Y-Au-In compound YAuIn (P-62m), (10-10) facet, 13.2 Å thick
functional: MVS
work function: 3.47 eV